Calculated properties

sphene (calcium titanosilicate) [C2/c, monoclinic], Nb-on-Ti substitution / r²SCAN with HSE06 band edges (remark: further charges may be stable) / classical activation barrier to radiationless hole capture at a centre of charge 0 2.38 eV
Ba2SrTe3 [P-3m1, trigonal] / HSE06+SOC / σ_aa/τ at zero doping and T = 900 K 3.1e-05 ×10¹⁸ per Ω m s / intrinsic σ/τ along c at 900 K 3e-05 ×10¹⁸ per Ω m s